SG4 run on Ti5WRu6, (001) film, about 13 Å thick ({110} on the underlying cubic axes) finished: average DOS within approximately ±0.2 eV of the Fermi level = 0.625 states/eV per atom
DFT (r2SCAN) run on Ru2LaSiAs(100) surface (I4mm, #107), 10.5 Å film finished: average DOS within approximately ±0.2 eV of the Fermi level = 0.483 states/eV per atom
DFT (PBEsol) run on ditantalum carbide (Ta2C) (P-31m, #162), (11-20) slab, 10.7 Å film finished: average DOS within approximately ±0.2 eV of the Fermi level = 0.727 states/eV per atom
DFT (LDA) run on Y2TeSe (P63/mmc) finished: average DOS within approximately ±0.2 eV of the Fermi level = 0.318 states/eV per atom